First-principles data

At the DFT (PBEsol) level, LaYAgZn [F-43m] shows a calculated VBM–CBM gap of 0.0 eV.

According to EV93, AsN6Sb [R3] (remark: doubtful) has an average electronic part of the relative permittivity of 9.085 and an orientationally averaged refractive index in the long-wavelength limit of 3.014.

At the OFR2 level, F4LuS4Sc3 [I4mm] ((110) biaxial strain, ε = +2.25%) shows a V/N of 14 Å³/atom.

According to r2SCAN meta-GGA, CdPb2SeTe2 [I-4m2] (remark: doubtful) has a conduction-band effective mass of 0.49 m₀.

According to Stillinger-Weber (force field), HgSeTe2Zn2 [Imm2] (ε_[010] = +1%, uniaxial) has a lowest ω_opt(Γ) (< 0 if imaginary) of 54.47 cm⁻¹.

At the DFT-LDA level, MoPt2-type Ni2V shows a density of states within about 0.2 eV of the Fermi energy of 0.858 states/eV per atom and an average vF of 3.494 10⁵ m/s.

According to HSE06 hybrid DFT, As4Ca2GeSn [I-4] has a calculated VBM–CBM gap of 1.4 eV.

According to r2SCAN+D3(BJ), ZnIn2GeO6 [P-3m1] (remark: without LO-TO splitting) has a highest optical phonon frequency at Γ of 697 cm⁻¹.